Within r²SCAN+SOC, Bi2In12AgCu in I4/mmm (remark: doubtful: it includes the strain energy of another functional's geometry) is found to have a formation energy referenced to the P4/mmm phases of AgIn6Bi and CuIn6Bi of -2.818 meV per atom.